First-principles data

We ran HSE on Se on Si's site next to a vacancy of Si in diamond cubic Si (space group Fd-3m) (charge 0, spin 1, about C3v symmetry, nucleus: Si with 4 Si at 2.35 to 2.37 Å, 2.37 Å from the atom with the most spin, mean of 6 alike) (remark: the ground state is unsure; the isotropic part lacks core polarization) and found that its isotropic hyperfine constant a(²⁹Si) is -11.3 MHz and its A_dip(²⁹Si) (A∥ = A_iso + 2A_dip) is -2.32 MHz.
We ran DD-PBE0 on HSE06 geometries on P on Si's site next to interstitial N in 4H-SiC (space group P63mc) (4H polytype, charge +1, spin 1/2, on the quasi-cubic site of Si, about C1 symmetry, nucleus: Si with 1 N at 1.72 Å and 3 C at 1.84 to 1.91 Å, 2.53 Å from the atom with the most spin, mean of 2 alike) (remark: the isotropic part lacks core polarization) and found that its isotropic hyperfine constant a(²⁹Si) is -71.7 MHz and its A_dip(²⁹Si) (A∥ = A_iso + 2A_dip) is -5.13 MHz.
We ran PBEsol on HSE06 geometries on As on N's site in beta-Si3N4 (space group P63/m) (charge -3, spin 1/2, on the N site with 3 Si at a mean 1.74 Å, about C1 symmetry, nucleus: Si with 3 N at 1.86 to 1.88 Å, 2.67 Å from the atom with the most spin) (remark: this charge is never the stable one; the isotropic part lacks core polarization) and found that its isotropic hyperfine constant a(²⁹Si) is -7.31 MHz and its A_dip(²⁹Si) (A∥ = A_iso + 2A_dip) is -11.2 MHz.